| formula | case | theory | r_min(Cd–N_amine) [Å] | longest Cd–N bond to the ligand's amino group [Å] | length of the Cd–O(H) bond [Å] | r_min(Cd–O_water) [Å] | greatest cadmium–oxygen bond length to an aqua ligand [Å] |
|---|---|---|---|---|---|---|---|
| [Cd(C2H8N2)(OH)(H2O)2]+ in water | distorted trigonal bipyramidal, singlet, ligand bound by 2 amine N; ligand, in any protonation state: ethylenediamine | B3LYP-D4/C-PCM with no outer waters | 2.308 | 2.360 | 2.127 | 2.403 | 2.492 |